Formula, Symmetry, System, Theory, Remark, Result
Ti₇VSi₈, Pmmm, "Ta replacing Ti (site 5 of 5), site fraction 1/14", hybrid DFT (HSE06), -, DOS within ~0.4 eV of EF 0.443 states/eV per atom
MgV₄O₈, Pm, "neutral missing O atom (site 5 of 8), 26-atom host supercell", DFT (r2SCAN), -, DOS within ~0.4 eV of EF 0.347 states/eV per atom; M_tot per cell 12 Bohr magnetons; largest on-site spin moment 1.515 Bohr magnetons
Ba₂Ti₅O₉, P4/mmm, "neutral H in an interstitial position, 32-atom host supercell", MVS, -, DOS within ~0.4 eV of EF 0.316 states/eV per atom
Ti₄Co₇Ge₆, Im3̄m, -, DFT (r2SCAN), -, DOS within ~0.4 eV of EF 0.738 states/eV per atom
SrSnS₂F, P4/nmm, "neutral S on the Sn site, 40-atom host supercell", r2SCAN+SOC, -, DOS within ~0.4 eV of EF 0.209 states/eV per atom
L10 titanium aluminide, -, -, SCAN, -, DOS within ~0.4 eV of EF 0.798 states/eV per atom
Ti₄AlC₃, P6₃/mmc, -, AM05, -, DOS within ~0.4 eV of EF 0.291 states/eV per atom
WTiMo₂S₈, Imm2, "neutral missing Mo atom, 24-atom host supercell", r2SCAN+D3(BJ), "doubtful: the cell, or its vacuum, may be too small for this result", DOS within ~0.4 eV of EF 0.405 states/eV per atom
BaSr₂Cu, R3m, -, r2SCAN+SOC, -, DOS within ~0.4 eV of EF 1.005 states/eV per atom
Ba₂Au₄AgSi₃, P4̄m2, "neutral Ag on the Au site (site 2 of 3), 30-atom host supercell", DFT (PBEsol), -, DOS within ~0.4 eV of EF 0.409 states/eV per atom
MAX-phase V₂GaC, -, "Cr replacing vanadium, site fraction 1/16", r2SCAN+rVV10, -, DOS within ~0.4 eV of EF 0.568 states/eV per atom
NbVCu₂Ge₄, P4mm, "neutral H in an interstitial position, 32-atom host supercell", TPSS, -, DOS within ~0.4 eV of EF 0.319 states/eV per atom
Mn₂Co₄AlSn, C2/m, -, DFT (r2SCAN), -, DOS within ~0.4 eV of EF 0.594 states/eV per atom; spin polarisation near the Fermi level 17.10 %; largest on-site spin moment 3.163 Bohr magnetons
molybdenum mononitride (MoN), P3m1, "Ti replacing Mo, site fraction 1/18", GAM, -, DOS within ~0.4 eV of EF 0.553 states/eV per atom
palladium silicide (Pd₂Si), P31m, "Sn replacing Si (site 2 of 2), site fraction 1/9", DFT (r2SCAN), -, DOS within ~0.4 eV of EF 0.206 states/eV per atom
Mg₁₄InBi, P4/mmm, "neutral missing Mg atom (site 1 of 5), 32-atom host supercell", DFT (PBEsol), -, DOS within ~0.4 eV of EF 0.397 states/eV per atom
HfZrNb₂S₈, C2/m, "neutral Nb on the S site (site 4 of 4), 24-atom host supercell", vdW-DF, -, DOS within ~0.4 eV of EF 0.425 states/eV per atom
TaNi2Al5, I4/mmm, "W substituting for Ta, 1 in 5", r2SCAN+rVV10+SOC, -, DOS within ~0.4 eV of EF 0.324 states/eV per atom
tantalum nitride (TaN), P6̄2m, "Ni replacing Ta (6-fold site), site fraction 1/18", hybrid DFT (HSE06), -, DOS within ~0.4 eV of EF 0.120 states/eV per atom; spin polarisation near the Fermi level 12.64 %; M_tot per cell 1.032 Bohr magnetons; largest on-site spin moment 1.229 Bohr magnetons
Sn₃Ge₈Si₃, P1, "In replacing Si (next to 4 Ge), site fraction 1/6", DFT (PBEsol), -, DOS within ~0.4 eV of EF 0.126 states/eV per atom
PdRh2S4, I41/amd, "neutral S-on-Rh antisite, 28-atom cell", r2SCAN+rVV10, -, DOS within ~0.4 eV of EF 0.475 states/eV per atom
TaTi5O12, C2/m, -, r2SCAN+D3(BJ), -, DOS within ~0.4 eV of EF 0.470 states/eV per atom
Zn₂Ga₃Al₆, R3̄m, "neutral missing Al atom (next to 9 Al and 3 Zn), 44-atom host supercell", DFT (PBEsol), -, DOS within ~0.4 eV of EF 0.384 states/eV per atom
Pt₂Au₁₃, P1̄, "neutral interstitial Pt, 30-atom host supercell", TASK, -, DOS within ~0.4 eV of EF 0.310 states/eV per atom